At the PBE level, the (100) FeB-type hafnium monosilicide surface (film thickness 3.5 Å) shows an average distance from each atom to its closest neighbor of 2.551 Å, a geometric slab thickness excluding atomic radii of 1.947 Å and a minimum atomic pair distance r_min of 2.483 Å. According to PBEsol, the (110) surface of Fe2PtNi (Pmmm) (8.5 Å film) has an average distance from each atom to its closest neighbor of 2.471 Å, a geometric slab thickness excluding atomic radii of 6.393 Å and a minimum atomic pair distance r_min of 2.422 Å.